DFT results

formula & symmetry & system & method & result \\
\hline
TiRhCuGa & F$\bar{4}$3m & -1.2% biaxial strain in the (111) plane & hybrid DFT (HSE06) & calculated energy gap 0.00 eV \\
CdZn$_4$Se$_2$Te$_3$ & R3m & - & hybrid DFT (HSE06) & atomic volume 27.8 A^3/atom \\